Task: estimate the ωB97M-V//ωB97X-D3(BJ) result for the gas-phase dissociation Cr(CO)4(PF3)⁺ → Cr(CO)4⁺ + PF3 (remark: not checked against measurements; far from the other functionals; a ground state's spin is unsure).
Answer: fragmentation energy at 0 K 0.19 eV

Task: estimate the r²SCAN with semicore states result for an O atom (bonded to 1 In and 3 Zn at 1.88 to 2.30 Å) in amorphous ternary oxide containing indium and zinc in a mole ratio of 1 to 5 (pristine structure from quench run 3) (remark: such values missed their lab check; a learned potential made the glass).
Answer: ¹⁷O QCC (C_Q) 2.92 MHz

Q: What does HSE06 (partly with r²SCAN force constants) + T-matrix and Boltzmann transport give for N_i in 4H-SiC (4H host, 1×10²⁰ defects per cm³ in charge state -1, scattering by free electrons and holes omitted) (remark: the same calculation in r2SCAN missed its lab check on dopants that give free carriers; the defect's scattering is probably a little low; from a small supercell, whose images affect the defect strongly)?
A: The mean phonon scattering rate at 2 THz due solely to defect-induced IFC changes is 0.98 ns⁻¹, the mean phonon scattering rate at 3 THz due solely to defect-induced IFC changes is 8.6 ns⁻¹, the mean phonon scattering rate at 4 THz due solely to defect-induced IFC changes is 91 ns⁻¹, the mean phonon scattering rate at 6 THz due solely to defect-induced IFC changes is 64 ns⁻¹, the mean phonon scattering rate at 8 THz due solely to defect-induced IFC changes is 79 ns⁻¹ and the mean phonon scattering rate at 12 THz due solely to defect-induced IFC changes is 91 ns⁻¹.

Q: What does r2SCAN give for BP (F-43m) with S on 1.56% of the P sites (6.7×10²⁰ cm⁻³) (periodic array of neutral dopants, at the undoped r2SCAN lattice) (remark: the same calculation in HSE06 missed its lab check)?
A: The Δm*_opt/m*_opt due to SOC (rigid-band undoped host, same electron count) is 0.0 %.

Q: What does r²SCAN+rVV10 on rev-vdW-DF2 geometries give for an ordered monolayer of the carboxylic acid C13H23F3O2 (R-COOH → RCOO* + ½ H2, R = 12,12,12-trifluorododecyl) on pristine Ta(110) (remark: not checked against measurements; a small difference, which magnifies errors; at one density or more, a carboxylate has bent over, and binds through its carbon too)?
A: The incremental reaction energy per added molecule (3.26 → 3.72 nm⁻², negative if exothermic) is -3.3 eV and the incremental reaction energy per added molecule (3.72 → 4.35 nm⁻², negative if exothermic) is -3.7 eV.

Q: What does r²SCAN+rVV10 give for the Cl2/GaAs(110) adsorption system with a bare substrate (molecularly adsorbed at 0.74 per nm²) (remark: at best metastable, as a reacted form is lower in r2SCAN+rVV10)?
A: The closest bonding distance of adsorbate Cl to surface Ga is 2.35 Å and the largest Cl-Cl bond length change upon adsorption is 0.292 Å.

Q: What does LDA give for Ca/Zr co-substituted wurtzite AlN with cation-site fractions of 8.33% Ca and 8.33% Zr ((0001) thin film, in-plane biaxial strain -1%, one Al40Ca4Zr4N48 quasirandom supercell, homogeneous ferroelectric switching along the path through the planar h-BN-like configuration) (remark: the same calculation in r2SCAN+rVV10 missed its lab check; real films switch at far lower fields)?
A: The intrinsic coercive field from the maximum slope of the switching path, forward is 33.2 MV/cm and the E_c (intrinsic, max. path slope, backward) is 31.8 MV/cm.

Task: estimate the r²SCAN ΔSCF on r²SCAN+rVV10 geometries result for a C atom (in C13H17HfO; bonded to H, 2 C and Hf; one of 8 alike) of the adsorbed product of the step N-H* + Hf(MeCp)2Me(OMe) → N-Hf(MeCp)2(OMe)* + CH4 on (0001)-oriented β-Si3N4 with surface concentrations of 6.0 × 10¹⁴ NH2/cm² and 6.0 × 10¹⁴ NH/cm² (adsorbed at a surface density of 0.67 × 10¹⁴ per cm²) (remark: not checked against measurements; the product may have lower forms).
Answer: core-level C 1s binding-energy shift (relative to C bonded to H, 2 C and Hf in gaseous Hf(MeCp)2Me(OMe), a mean over 4 such atoms) -1.00 eV, initial-state part of the C 1s shift (relative to C bonded to H, 2 C and Hf in gaseous Hf(MeCp)2Me(OMe), a mean over 4 such atoms) -0.13 eV and final-state (screening) part of the C 1s shift (relative to C bonded to H, 2 C and Hf in gaseous Hf(MeCp)2Me(OMe), a mean over 4 such atoms) -0.87 eV

Q: What does r2SCAN give for N on Ge's site next to N on Ge's site in diamond-cubic Ge (Fd-3m) (at the measured lattice, charge 0, D3d symmetry, atom: the other of the defect's two N, with 3 Ge as neighbours) (remark: a nearby empty level may soften the modes too much; the cell may be too small)?
A: The Einstein frequency along the stiffest axis (all other atoms fixed) is 542 1/cm, the single-atom vibrational frequency along the axis of intermediate stiffness with all other atoms frozen is 541 1/cm and the ν̃_E (softest axis, all other atoms fixed) is 250 1/cm.

Q: What does PBEsol give for the band of the Se-H stretch of weakly hydrogen-bonded SeH bonded to Si (one mode per cell) at the reacting site after the step H2Se(g) → SeH* + H* (at the two atoms of one dimer (bare Si and bare Si)) on Cl/Si(001)-(2×1) (fully covered apart from the reacting sites) (2.4 nm² per periodic cell) (remark: the product may have lower forms)?
A: The d_avg of the bonds involved in the stretching mode is 1.491 Å.

Task: estimate the r2SCAN result for a Zn atom (bonded to 4 O; 3.41 Å from the defect) at interstitial H (charge +1; as a hydroxyl; nearest metals Zn at 2.4 Å, Zn at 2.5 Å, Ga at 2.6 Å, Zn at 2.7 Å and Ga at 3.0 Å) in amorphous ternary oxide containing gallium and zinc in a mole ratio of 2 to 1 (remark: not checked against measurements; a learned potential made the glass; includes a lasting rearrangement of the glass; without the cell's charged background, about 0.2 eV higher per unit of positive charge; with the core hole its sign may differ).
Answer: initial-state ΔBE(Zn 1s) vs. the Zn mean in the defect-free film 0.30 eV and initial-state ΔBE(Zn 1s) vs. the same atom without the defect 0.15 eV

Task: estimate the HISS result for Sn replacing Ga near the interface of an amorphous Al2O3 layer on amorphous InGa3Zn2O8 (0.7 Å into the amorphous InGa3Zn2O8 from interface 1, at a site bonded to 4 O, Fermi level at the VBM of amorphous InGa3Zn2O8, against grey Sn and α-Ga) (remark: one site in one model; includes a wider rearrangement of the stack; not converged with the cell's size; a hybrid's energy for a metal is a doubtful reference; not checked against measurements).
Answer: formation energy (q = -1) 5.17 eV

Q: What does PBEsol give for a foreign Cu atom on the (111) crystal face of Co (Fm-3m) (unreconstructed stepped (332) slab, type-B close-packed step edge with a triangular microfacet, terraces 11.3 Å across, 7.3 Å of step per Cu impurity, with Cu on an outermost-layer Co site at the centre of the terrace taken as zero) (remark: not checked against measurements)?
A: The site energy of the solute embedded in the step edge in place of one cobalt atom is -0.24 eV, the site energy for substitution of a top-layer Co atom at the foot of the step is 0.25 eV, the relative energy of the step-bound adatom configuration (additional Co atom taken at the bulk energy per atom) is 0.04 eV and the site energy as a terrace adatom (extra Co atom referenced to the bulk) is 0.62 eV.

Q: What does optB88-vdW//rev-vdW-DF2 give for the reaction HCHO* → HCO* + H* on Mo(110) precovered with 2.3 acac per nm² (1.75 nm² cell, acac: acetylacetonate) (remark: not checked against measurements; the layer rearranges into a higher form than its reference, and a lower one may exist; the layer has a lower arrangement that the search missed)?
A: The reaction energy relative to isolated adsorbed species, without coadsorbate interactions is -0.50 eV.

Task: estimate the r²SCAN+rVV10 result for Ce-substituted wurtzite ZnO (cation-site fraction 4.17%) with compensating cation vacancies (cation-site fraction 4.17%) (relaxed lattice parameters and positions (zero stress), one Zn44Ce2O48 SQS, no configurational averaging) (remark: not checked against measurements).
Answer: open-circuit longitudinal sound velocity along the c axis 6.25 km s⁻¹

Task: estimate the rev-vdW-DF2 result for SiHI2 adsorbed on Si-terminated MnP-structured RhSi(011) (b < a < c) precovered with 8.8 Cl nm⁻² (slab cell with a surface area of 1.58 nm²) (remark: this method missed its lab check on clean surfaces).
Answer: ΔE_f (vs. HI(g), SiH4(g), H2(g)) -2.62 eV

Task: estimate the rev-vdW-DF2 result for cyclo[CH2CH2CH2CH2CH2CH2]* → cyclo[CH2CH2CH2CH2CH2CH]* + H* on the Si/Ti-terminated C54-TiSi2(131) surface (axes a < b < c) (remark: this method missed its lab check).
Answer: activation energy (E_a) relative to the adsorbed reactant state 0.91 eV and E_TS − E(gas-phase reactant) 0.09 eV

Q: What does r²SCAN-D4//ωB97X-D3(BJ) give for the gas-phase reaction e⁻ + SbCl3·THF → [SbCl2·THF]⁺ + Cl + 2 e⁻ (thf: tetrahydrofuran) (remark: not checked against measurements)?
A: The thermochemical threshold E_th(0 K) is 9.85 eV.

Q: What does r²SCAN+rVV10 give for a t-Hf0.5Zr0.5O2 (101) slab in vacuum (P42/nmc, 6 cation layers) (Miller indices for a 3.6 × 3.6 × 5.2 Å cell, alternate Hf and Zr planes, bare, 1 Ca_Hf and 1 V_O per 45 Å² of cell area, dopants placed mid-slab) (remark: not checked against measurements; the doped film is only metastable; the k-mesh can miss a band edge)?
A: The ionization potential (IP) at the face with the higher vacuum level is 7.15 eV, the ionization potential (IP) at the face with the lower vacuum level is 6.81 eV, the electron affinity of the surface with the higher vacuum level is 2.86 eV, the electron affinity (E_vac − E_C), lower-E_vac surface is 2.52 eV and the theoretical bandgap (counting any surface states) is 4.29 eV.

Q: What does DD-RSH-CAM give for Ar_i in alpha-quartz GeO2 (remark: the carriers may be the host's own; a lower state may be missing; this method missed its lab check)?
A: The lowest stable charge state is 0.00 e.

Q: What does r²SCAN+rVV10 give for HfO2 (polar orthorhombic Pca2₁) doped with Sc on 6.25% of the cation sublattice and charge-balanced by vacancies on 1.56% of O sites ((001) layer under equibiaxial strain of +2%, one Hf30Sc2O63 special quasi-random cell, domain-wall-free switching through Pbcm with oxygen displaced across the cation layers) (remark: this method missed its lab check; real films switch at far lower fields)?
A: The intrinsic coercive field from the maximum slope of the switching path, forward is 17.6 MV/cm and the E_c (intrinsic, max. path slope, backward) is 17.3 MV/cm.

Task: estimate the RPBE on rescaled r²SCAN geometries result for Cl trapped at a vacancy of Hf in HfN (Fm-3m) (remark: not checked against measurements; the small cell strains the interstitial, raising its energy).
Answer: log10 of the vacancy-to-host-atom ratio at which half of the chlorine is trapped at 100 °C -48.6, log10 of the vacancy-to-host-atom ratio at which half of the chlorine is trapped at 400 °C -27.2 and log10 of the vacancy-to-host-atom ratio at which half of the chlorine is trapped at 800 °C -17.2

Q: What does HSE06 give for La_Zr–Y_Zr in zircon (ZrSiO4) (ground-state configuration in each charge state) (remark: the supercell may bias an open shell's anisotropy; it may have changed its form; not checked against measurements)?
A: The ε(+1/0) − E_VBM at +2% biaxial (001) strain is 0.258 eV.

Q: What does r²SCAN-D4//rev-vdW-DF2 give for the direct conversion of solid BiF5 into BiF5 vapor (chain structure, space group I4/m, 1 formula unit per primitive cell) (remark: the same calculation in rev-vdW-DF2 missed its lab check on differences between like compounds; the crystal's bond lengths may be wrong, to judge by measurements)?
A: The ΔE_sub (static, no vibrations) is 114.8 kJ/mol, the enthalpy of sublimation at 298 K is 110.1 kJ/mol and the D4 dispersion correction to the static sublimation energy is 24.5 kJ/mol.